Simulation summary

## (Mg, Sn)-codoped w-GaN with Mg on 25% and Sn on 25% of cation sites, fully relaxed, one Ga24Mg12Sn12N48 SQS, uniform switching through the layered hexagonal (P6_3/mmc) structure
r2SCAN meta-GGA results
remark: the same calculation in r2SCAN+rVV10 missed its lab check; real films switch at far lower fields
intrinsic coercive field from the path's steepest slope (forward): 28.9 MV/cm
intrinsic coercive field from the path's steepest slope (backward): 27.5 MV/cm

## Si dangling bond (backed by two N and one O) with Al in place of the Si near the interface of SiO2 on Si3N4, 0.7 Å into the a-Si3N4 from interface 2
HISS results
remark: one site in one model; shallow levels aren't counted; includes a wider rearrangement of the stack
stable charge with the Fermi level at the VBM of amorphous Si3N4: 0.00 e
stable charge with the Fermi level at the CBM of amorphous Si3N4: -1 e

## HfO2 on SiO2/Si(001), Si atom (bonded to 1 P at 2.31 Å and 3 Si at 2.35 to 2.37 Å; bonded to the added P; 1.8 Å into the Si from the Si/SiO2 interface at the channel's lower face) at a Si dangling bond (backed by two Si and one O) with P in place of the Si (charge 0; 0.4 Å into the Si from the Si/SiO2 interface at the channel's lower face) in a stack
r2SCAN ΔSCF on HSE06 geometries results
remark: atoms' shifts narrowly missed their lab check; one small model of the interface; the frozen core made Si's shifts 12% too large in test molecules
core-level Si 2p binding-energy shift (relative to the mean line inside the Si without the defect): 0.07 eV

## Mg at the coincidence interface of Ru(0001) with N-terminated TiN(111), one solute atom per 1.01 nm², matched at 16:13 surface cells, rotated by 13.9°, TiN strained by 0.3% and 0.3%
RPBE results
remark: not checked against measurements; an idealized interface, with no sites tried inside the TiN
segregation energy from a substitutional site in bulk Ru (negative if bound) (most stable site): -1.99 eV

## amorphous SiO2 surface bearing 4.1 OH per square nanometre, etch step (*O)3Si(OH) + HF(g) + HF(g) → (*O)2SiF(OH) + *OH + HF(g) (HF breaking the Si-O back bond, with a second HF as the proton's relay), starting geometry around one Si atom: Si-O bonds of 1.59, 1.61, 1.64 and 1.65 Å, in a cell of 1.45 nm²
r2SCAN+rVV10 results
remark: one patch of a glass that a learned potential made; one site of one small amorphous model; the saddle covers only part of the step; the surface is metastable, as it has a lower form
zero-point correction to the activation barrier (from the adsorbed state): -0.10 eV

## SiH2Cl2 on fluorinated anatase TiO2(001) exposing 4.7 terminal F per 100 Å², molecular adsorption, coverage 0.78 nm⁻²
r2SCAN+rVV10 results
remark: not checked against measurements; partly dissociated, with a bond stretched by over 18%; the real surface's reconstruction is left out; at best metastable, as a reacted form is lower in r2SCAN+rVV10
adsorption energy (negative if bound): -0.88 eV

## Si(111) surface capped with one H per outermost atom and then modified by adding HF at an areal density of 3.5 nm⁻², recoil ejection of F from the surface, kick along the outward normal to the F atom, which has 1 F-Si bond to the surface and lies 0.28 Å below the highest atom, 1.15 nm² cell at 0 K, one trajectory after a recoil of 4.66 eV, the departing fragment being the kicked atoms with any ligands that hung on them, less any that have broken away
r2SCAN molecular dynamics results
remark: may be off, as the trajectory didn't conserve energy well
magnetic moment within the departing fragment's atomic spheres (at 435.51 fs): 0.06 μB

## amorphous In-Zn mixed oxide with a molar In-to-Zn ratio of 1:2, O atom (bonded to 2 In and 2 Zn; to 3 In and 2 Zn without the defect; 3.51 Å from the defect) at an O vacancy (charge +2; the missing O was bonded to 2 In and 2 Zn; nearest metals In at 2.4 Å, In at 2.4 Å, Zn at 2.5 Å, Zn at 2.5 Å and Zn at 2.8 Å)
LAK on r2SCAN geometries results
remark: such values missed their lab check; a learned potential made the glass; includes a lasting rearrangement of the glass
quadrupole coupling C_Q of ¹⁷O: 2.69 MHz